Calculated properties

Mg2O7SrTi2 (Cm, monoclinic) by DD-RSH-CAM => calculated band-gap energy 5.13 eV